r2SCAN predicts that CoPdNi4 in No. 216 has a stiffness matrix element C44 of 79.87 GPa, a largest atomic spin magnetic moment of 2.256 Bohr magnetons, a ν (Hill average) of 0.301, a longitudinal sound velocity vl (polycrystalline) of 4.846 km s⁻¹, a transverse wave speed cT in a polycrystalline solid of 2.587 km s⁻¹ and a Debye temperature from elastic constants of 379.4 K.
PET-MAD-S 1.6 (machine-learned potential) predicts that ordered MgS0.2Te0.8 in No. 160 has a stiffness matrix element C44 of 11.11 GPa, a ν (Hill average) of 0.339, a longitudinal sound velocity vl (polycrystalline) of 3.984 km s⁻¹, a transverse wave speed cT in a polycrystalline solid of 1.968 km s⁻¹ and a Debye temperature from elastic constants of 208.8 K.
MACE-MPA-0 (machine-learned potential) predicts that CsTaTeO6 in No. 149 has a stiffness matrix element C44 of 8.76 GPa, a ν (Hill average) of 0.298, a longitudinal sound velocity vl (polycrystalline) of 3.635 km s⁻¹, a transverse wave speed cT in a polycrystalline solid of 1.949 km s⁻¹ and a Debye temperature from elastic constants of 241.5 K.
SevenNet-0 (machine-learned potential) predicts that CaY2AlO in No. 123 has a stiffness matrix element C44 of 32.77 GPa, a ν (Hill average) of 0.305, a longitudinal sound velocity vl (polycrystalline) of 5.757 km s⁻¹, a transverse wave speed cT in a polycrystalline solid of 3.047 km s⁻¹ and a Debye temperature from elastic constants of 364.5 K.
GAM gives Pd2AgSb in Fm-3m a stiffness matrix element C44 of 68.00 GPa and a ν (Hill average) of 0.344.
MACE-MPA-0 (machine-learned potential) gives MgZr3N4 in No. 139 a stiffness matrix element C44 of 129.0 GPa, a ν (Hill average) of 0.235, a longitudinal sound velocity vl (polycrystalline) of 7.891 km s⁻¹, a transverse wave speed cT in a polycrystalline solid of 4.642 km s⁻¹ and a Debye temperature from elastic constants of 672.7 K.
PET-OMat-S (machine-learned potential) predicts that MgHg2STe2 in P3m1 has a stiffness matrix element C44 of 11.97 GPa, a ν (Hill average) of 0.334, a longitudinal sound velocity vl (polycrystalline) of 3.020 km s⁻¹, a transverse wave speed cT in a polycrystalline solid of 1.509 km s⁻¹ and a Debye temperature from elastic constants of 158.5 K.
PET-MAD-S 1.6 (machine-learned potential) predicts that Sc2Zn2AsSbO2 in No. 99 has a stiffness matrix element C44 of 7.87 GPa and a ν (Hill average) of 0.368.
PET-OMAD-S (machine-learned potential) gives ordered InP0.2As0.8 in No. 82 a stiffness matrix element C44 of 35.90 GPa, a ν (Hill average) of 0.294, a Vickers hardness (empirical model) of 3.999 GPa, a longitudinal sound velocity vl (polycrystalline) of 4.085 km s⁻¹, a transverse wave speed cT in a polycrystalline solid of 2.208 km s⁻¹ and a Debye temperature from elastic constants of 242.6 K.
PET-MAD-S 1.6 (machine-learned potential) predicts that ordered Ba0.25Ca0.75Ge2 in No. 155 has a stiffness matrix element C44 of 7.21 GPa, a ν (Hill average) of 0.405, a longitudinal sound velocity vl (polycrystalline) of 3.746 km s⁻¹, a transverse wave speed cT in a polycrystalline solid of 1.499 km s⁻¹ and a Debye temperature from elastic constants of 173.3 K.
SevenNet-l3i5 (machine-learned potential) gives Tl2FBr in R-3m a stiffness matrix element C44 of 11.07 GPa, a ν (Hill average) of 0.358, a longitudinal sound velocity vl (polycrystalline) of 1.975 km s⁻¹, a transverse wave speed cT in a polycrystalline solid of 0.928 km s⁻¹ and a Debye temperature from elastic constants of 100.8 K.
PET-OMAD-S (machine-learned potential) predicts that RbN3 in R-3m has a stiffness matrix element C44 of 2.07 GPa, a ν (Hill average) of 0.374, a longitudinal sound velocity vl (polycrystalline) of 3.067 km s⁻¹, a transverse wave speed cT in a polycrystalline solid of 1.376 km s⁻¹ and a Debye temperature from elastic constants of 162.2 K.